Simulation summary

(100)-oriented Rh2UO6 surface (space group P42/mnm) by r2SCAN → surface energy 1.57 J/m^2
(101)-oriented YGe3 surface (space group Cmcm) by r2SCAN (remark: perhaps lowered by a distortion) → surface energy 0.98 J/m^2